First-principles data

We ran DFT (r2SCAN) on the ZrW2–c-BN(110) interface and found that its interfacial energy σ is 3.49 J/m2.

We ran DFT (r2SCAN) on the Sc5Si3–Si(110) interface, with H segregated at the interface and found that its interfacial energy σ is 0.59 J/m2.